{"formula": "a-SiO2 (4.1 OH/nm²)", "case": "(cyclopentadienyl)tris(dimethylamido)hafnium adsorbed on a full inhibitor layer of butyltrihydroxysilane (bound by Si(nBu)(OH)3 + H* → SiC4H11O2* + H2O; 2.8 per nm²), less one molecule per cell,, 10 Pa gas pressure, 1.45 nm² cell", "xc": "transition-state theory on r²SCAN+rVV10", "remark": "not checked against measurements; a better pose may have been missed; one patch of a glass that a learned potential made; the slab has a lower form; with estimated vibrations", "log10 of the equilibrium fractional coverage by the intact molecule, ignoring reactions (250 °C)": -8.2}